Calculated properties

With Meep, on r2SCAN, we obtain for Zr6CN3 [R3] (gap: HSE06, wavelength: 248, period: 100, width: 30, height: 300) (remark: a lower bound) a wire-grid extinction ratio at 248 nm of 62.8 dB. Calculations on CdI2-type hafnium(IV) telluride (gap: HSE06, wavelength: 248, period: 100, width: 30, height: 225) with Meep, on r2SCAN+D4 yield a wire-grid extinction ratio at 248 nm of 61.1 dB and a wire-grid transmittance at 248 nm of 28 %. Calculations on Mn4FeGa [C2/m] with Meep, on r2SCAN yield a wire-grid extinction ratio at 248 nm of 26.8 dB and a wire-grid transmittance at 248 nm of 47 %. With Meep, on r2SCAN, we obtain for YNiZn [P-62m] a wire-grid extinction ratio at 248 nm of 19.5 dB and a wire-grid transmittance at 248 nm of 43 %. With Meep, on r2SCAN+U with the gap of HSE06, we obtain for BiMnAlO5 [Pbam] a wire-grid extinction ratio at 248 nm of 21.7 dB and a wire-grid transmittance at 248 nm of 51 %. Calculations on Sr3Pd3In [Cmcm] with Meep, on r2SCAN yield a wire-grid extinction ratio at 248 nm of 10.6 dB and a wire-grid transmittance at 248 nm of 35 %. With Meep, on r2SCAN+rVV10, we obtain for Sb16Se3 [R-3m] a wire-grid extinction ratio at 248 nm of 17.8 dB and a wire-grid transmittance at 248 nm of 44 %. With Meep, on r2SCAN, we obtain for Fe2MnAl [I4/mmm] a wire-grid extinction ratio at 248 nm of 24.8 dB and a wire-grid transmittance at 248 nm of 45 %. Calculations on HoMn6Sn6 [P6/mmm] with Meep, on r2SCAN yield a wire-grid extinction ratio at 248 nm of 28.3 dB and a wire-grid transmittance at 248 nm of 49 %. Calculations on LaTa4O12 [Im-3m] with Meep, on r2SCAN yield a wire-grid extinction ratio at 248 nm of 21.3 dB and a wire-grid transmittance at 248 nm of 52 %. With Meep, on r2SCAN, we obtain for Li2Ca6Zn [Fmmm] a wire-grid extinction ratio at 248 nm of 8.4 dB and a wire-grid transmittance at 248 nm of 33 %. With Meep, on r2SCAN, we obtain for FeCo5Ga2 [I4/mmm] a wire-grid extinction ratio at 248 nm of 23.4 dB and a wire-grid transmittance at 248 nm of 44 %. Calculations on SnVO4 [Cmmm] with Meep, on r2SCAN with the gap of HSE06 yield a wire-grid extinction ratio at 248 nm of 18.4 dB and a wire-grid transmittance at 248 nm of 50 %. Calculations on NdCoSi [P4/nmm] with Meep, on r2SCAN yield a wire-grid extinction ratio at 248 nm of 32.4 dB and a wire-grid transmittance at 248 nm of 44 %. With Meep, on r2SCAN+rVV10, we obtain for HfTiC2 [R-3m] a wire-grid extinction ratio at 248 nm of 34.8 dB and a wire-grid transmittance at 248 nm of 44 %. With Meep, on r2SCAN+rVV10 with the gap of HSE06, we obtain for Sn3Te2Se [Pnma] a wire-grid extinction ratio at 248 nm of 25.3 dB and a wire-grid transmittance at 248 nm of 51 %.